According to r2SCAN+rVV10, octylphosphonic acid adsorbed on a-HfO2 with an OH site density of 6.7 sites/nm² (surface cell area 2.39 nm²) (remark: one patch of a glass that a learned potential made) has a nearest-neighbor distance from the molecule's O to surface Hf of 2.15 Å, a nearest-neighbor distance from the molecule's H to surface O of 1.46 Å, a largest relative O–H bond length change (elongation) in the adsorbed molecule of 9 % and a Bader charge of the adsorbate of -0.06 e.